r²SCAN run on PdAu3 (space group Imm2) finished: density of states N(E) averaged over approximately EF ± 0.4 eV = 0.333 states/eV per atom, maximum phonon frequency at Γ (simulation cell) = 165.3 cm^-1, mixing energy relative to Pd and Au in the P63/mmc structure = -75.31 meV/atom